Calculations on RbHgNpTe3 (space group Cmcm) with r2SCAN+rVV10 yield an electron effective mass m* of 0.31 m₀.
With r²SCAN, we obtain for RuRhPt2 (space group P4mm) a plasma energy ħω_p of 6.91 eV, a √⟨v_F²⟩ of 5.62 ×10⁵ m/s, a λ × ρ0 of 6.01 ×10⁻¹⁶ Ω m², a plasma frequency along the direction where it is lowest of 5.40 eV, a max. plasma freq. of 7.55 eV and a figure of merit ρλ along the optimal transport axis of 4.98 ×10⁻¹⁶ Ω m².
Calculations on C3H4N2S (space group Pbca) with r2SCAN+rVV10 yield a heat of formation of -0.04 eV per atom.
With r2SCAN+rVV10, we obtain for Ag2 Sb2 Sr1 (space group P4/nmm) an imaginary part of the dielectric constant due to interband transitions at 0.5 eV of 31, an imaginary part of the dielectric constant due to interband transitions at 0.75 eV of 18, an imaginary part of the dielectric constant due to interband transitions at 1 eV of 7.5, an imaginary part of the dielectric constant due to interband transitions at 1.25 eV of 5.0, an imaginary part of the dielectric constant due to interband transitions at 1.5 eV of 3.8 and an imaginary part of the dielectric constant due to interband transitions at 2 eV of 9.0.